We ran DFT (r2SCAN) on tetragonal C4Ti3W (I4/mmm) and found that its dip position in the reflection spectrum is 630 nm and its reflectivity at the bottom of the spectral dip is 36 %.
When cubic Al3Np (Pm-3m) is calculated with DFT (r2SCAN), the dip position in the reflection spectrum is 720 nm and the reflectivity at the bottom of the spectral dip is 53 %.
When Ca7Bi3N2 (Cmmm) is calculated with r²SCAN+rVV10, the dip position in the reflection spectrum is 700 nm and the reflectivity at the bottom of the spectral dip is 23 %.
When L10 CoNi is calculated with DFT (r2SCAN), the dip position in the reflection spectrum is 600 nm and the reflectivity at the bottom of the spectral dip is 62 %.
When tetragonal GaNiRhV (I-4m2) is calculated with DFT (r2SCAN), the dip position in the reflection spectrum is 740 nm and the reflectivity at the bottom of the spectral dip is 51 %.
When rhombohedral Au4Mg2YZn (R-3m) is calculated with DFT (r2SCAN), the dip position in the reflection spectrum is 520 nm and the reflectivity at the bottom of the spectral dip is 62 %.
We ran DFT (r2SCAN) on tetragonal Cu2HfSi4Ti (P4mm) and found that its dip position in the reflection spectrum is 500 nm and its reflectivity at the bottom of the spectral dip is 48 %.
We ran DFT (r2SCAN) on tetragonal Ag4Al3GaLa2 (P-4m2) and found that its dip position in the reflection spectrum is 390 nm and its reflectivity at the bottom of the spectral dip is 35 %.
When orthorhombic AuIr2La2 (Immm) is calculated with DFT (r2SCAN), the dip position in the reflection spectrum is 600 nm and the reflectivity at the bottom of the spectral dip is 44 %.
We ran DFT (r2SCAN) on NbVGa2 (P4/mmm) and found that its dip position in the reflection spectrum is 420 nm and its reflectivity at the bottom of the spectral dip is 43 %.
We ran DFT (r2SCAN) on SrIr2 (Fd-3m) and found that its dip position in the reflection spectrum is 660 nm and its reflectivity at the bottom of the spectral dip is 69 %.
We ran DFT (r2SCAN) on monoclinic Ga4Yb (C2/m) and found that its dip position in the reflection spectrum is 650 nm and its reflectivity at the bottom of the spectral dip is 58 %.
When BaY(BO3)2 (R-3) is calculated with DFT (r2SCAN), the dip position in the reflection spectrum is 580 nm and the reflectivity at the bottom of the spectral dip is 2 %.
We ran DFT (r2SCAN) on cubic Fe3Mo (Fm-3m) and found that its dip position in the reflection spectrum is 480 nm and its reflectivity at the bottom of the spectral dip is 54 %.
We ran DFT (r2SCAN) on tetragonal Al2NiPt (P4/mmm) and found that its dip position in the reflection spectrum is 700 nm and its reflectivity at the bottom of the spectral dip is 39 %.
When cubic Ge7Ni16Ti6 (Fm-3m) is calculated with DFT (r2SCAN), the dip position in the reflection spectrum is 470 nm and the reflectivity at the bottom of the spectral dip is 52 %.